Within DFT-HSE06, MoNO2F5 [P1, #1] is found to have a computed band gap of 5.28 eV.
NiWSe2Cl2 [P3m1] was studied in DFT-HSE06, where its computed band gap equals 1.53 eV.